Mg5CdSe4S2 [Cm] | r2SCAN | mean separation ⟨d⟩ between cadmium and its 4 closest neighbors 2.607 Å | mean separation ⟨d⟩ between magnesium and its 4 closest neighbors 2.534 Å
(001)-oriented Ni2AuSn surface [Cmcm], thickness t = 6.4 Å | vdW-DF-cx (remark: doubtful: it includes the strain energy of another functional's geometry) | surface formation energy 1.58 J m⁻²
HfTiO4 [Pmc21] | r2SCAN | lattice parameter along the a axis 3.863 Å | unit-cell parameter b 9.302 Å | c 6.147 Å
(110)-oriented β-cristobalite SiO2 surface [I-42d], thickness t = 8.8 Å | r2SCAN+D4 | valence band maximum below the vacuum level 8.44 eV; vs measured: SiO2 (amorphous): ionisation energy 9.4 eV
Ag3AsS3 [R3c], Pb substituting for As, 1 in 4 | MACE-MPA-0 (machine-learned potential) | substitution energy E_sub -0.39 eV
antifluorite Na2Se, strontium dopant on a sodium site, substituted fraction x = 1/32 | PBE | lattice parameter along the a axis 6.903 Å | average bond length at the dopant site (4 nearest neighbors) 2.994 Å | relative variation of the volume per atom 2.642 %
K2Ag8Te3Se3 [Pmm2], barium dopant on a potassium site (19-fold site), substituted fraction x = 1/4 | PBEsol | electronic DOS in a window of about ±0.4 eV centered on the Fermi energy 0.288 states/eV per atom
(11-20)-oriented 15R-ZnS surface [R3m], thickness t = 3.8 Å | PET-OMat-S+D3(BJ) (machine-learned potential) | surface formation energy 0.56 J m⁻²
HfTi3, (0001) film, around 9 angstroms thick, outermost hafnium swapped out for zirconium | LDA | theoretical energy band gap 0.00 eV
(11-20)-oriented CsCd4P3 surface [R-3m], thickness t = 10.9 Å | r2SCAN | surface formation energy 0.45 J m⁻²
(100)-oriented Au9HgSn2 surface [C2], thickness t = 13.2 Å | PBE | theoretical energy band gap 0.00 eV
Ti2CN [R-3m], molybdenum dopant on a titanium site, doped with 7.14% molybdenum | LAK | electronic DOS in a window of about ±0.4 eV centered on the Fermi energy 0.285 states/eV per atom
SnSi2S3O3 [P1] | MACE-MPA-0 (machine-learned potential) | bulk modulus K 33 GPa
(11-20)-oriented VNbCN surface [P3m1], thickness t = 7.2 Å | PBE | work function Φ 3.57 eV
WS2, phosphorus dopant on a sulfur site in a sheet, substituted fraction x = 1/24 | vdW-DF-cx | work function Φ 5.78 eV
Cd3Hg3SeS2Te3 [Cm] | PBEsol | mean separation ⟨d⟩ between selenium and its 4 closest neighbors 2.693 Å | mean separation ⟨d⟩ between sulfur and its 4 closest neighbors 2.589 Å